DFT results

| compound | symmetry | theory | remark | highest optical phonon frequency at Γ [cm^-1] |
|---|---|---|---|---|
| Mg3Cs4Br4Cl6 | Cmce | r2SCAN | without LO-TO splitting | 340 |
| TiLi2O3 | Immm | HSE06 | without LO-TO splitting | 646 |
| Ti2PoO6 | Pbcn | r2SCANh | without LO-TO splitting | 868 |
| TiAlGaO5 | Amm2 | r2SCAN | without LO-TO splitting | 868 |